Within HSE06 hybrid DFT, a neutral native manganese interstitial (Mnᵢ) in SrMnTeO₆ (space group P312) (27-atom supercell) is found to have a theoretical ε(lowest unoccupied) − ε(highest occupied) of 0.000 eV, a net μ_spin per cell of 16 μ_B and a maximum local spin moment of 4.313 μ_B. Within r2SCAN meta-GGA, ZrIr₄Sn₆(001) surface (space group I-42m) (14.4 Å thick layer) is found to have a surface energy γ of 1.1 J/m². Zr₂MoSi₆(001) surface (space group C222) (6.7 Å thick layer) was studied in HSE06 hybrid DFT, where its WF equals 3.4 eV. Within r2SCAN meta-GGA, LiRuO₃(11-20) surface (space group R-3c) (10.1 Å thick layer) is found to have a mean distance to the closest neighbouring atom of 1.841 Å, a z_max − z_min of the slab's atomic positions of 10.02 Å and a shortest interatomic distance of 1.707 Å. Within GGA-PBEsol, IrAl₃(100) surface (space group Pnma) (10.6 Å thick layer) is found to have a surface energy γ of 2.1 J/m². A neutral W vacancy (site 1 of 2) in TiNbW2N4 (space group Pmm2) (32-atom cell, from the pure elements) was studied in MS-PBEl (remark: doubtful: it includes the strain energy of another functional's geometry), where its formation energy equals -0.4 eV. Pb₃SnSe₄ (space group Pmn2₁) was studied in r2SCAN meta-GGA, where its length of lattice vector a equals 12.29 Å, its cell parameter along the b axis equals 6.166 Å and its lattice parameter c equals 6.209 Å. Within HSEsol, CaMgAu₂ (space group R-3m) is found to have a theoretical band gap of 0.0 eV. Zr substituting for La in La2IrIn8 (space group Cmmm) (1 in 6) was studied in SevenNet-0 (machine-learned potential), where its substitution energy E_sub equals 1.2 eV. L21 ZrPd₂In(110) surface (9.2 Å thick layer) was studied in DFT-LDA, where its N(E) within ~0.2 eV of E_F equals 0.729 states/eV per atom. The (001) surface of LuSn2 (space group Cmcm) (8.5 Å film) was studied in r2SCAN meta-GGA, where its N(E) within ~0.2 eV of E_F equals 0.518 states/eV per atom. A neutral O vacancy (3-fold site) in SrCO3 (space group Imm2) (30-atom cell, from the pure elements) was studied in r²SCAN+D4, where its formation energy equals 4.8 eV. ordered In₀.₇₅Al₀.₂₅As₀.₅Sb₀.₅ (space group P1) was studied in HSE06 hybrid DFT, where its theoretical widest DOS gap near the Fermi level E_F equals 0.522 eV and its theoretical ε(lowest unoccupied) − ε(highest occupied) equals 0.522 eV. The (010) surface of MgHg4Te5 (space group R3m) (6.9 Å film) was studied in r2SCAN meta-GGA (remark: doubtful: the cell's symmetry or starting geometry may have kept it from a lower structure), where its electron affinity equals 4.0 eV. Within r²SCAN+SOC, a gallium substitutional on antimony (Ga_Sb) in ordered LaNi₂Sb₀.₅As₁.₅ (space group P-4m2) (1 of 4 replaced) is found to have a N(E) within ~0.4 eV of E_F of 0.542 states/eV per atom. Within DFT-LDA, La₃GeS₂ (space group Immm) (remark: doubtful: it includes the strain energy of another functional's geometry) is found to have an enthalpy of formation of -1.8 eV/atom.